* rhombohedral AlLaO3 in R-3c, magnesium substitutional on aluminum, net spin 2 μB at charge +1 and 1 μB at charge 0: HSE06 hybrid DFT (remark: from an extrapolated curve; such values missed their lab check) E_rel (q = +1, from the q = 0 geometry) 0.91 eV, Huang–Rhys factor for lattice relaxation after the charge-state change 0 → +1, evaluated in charge state +1 27